compound & symmetry & system & functional & result \\
\hline
cubic BaSi2 & - & - & GGA-PBE & structural energy difference relative to the Pnma form 13.28 meV per atom \\
InScN2 & P4/mmm & +0.75% uniaxial strain parallel to [001] & GGA-PBE & theoretical minimum direct energy gap 0.625 eV \\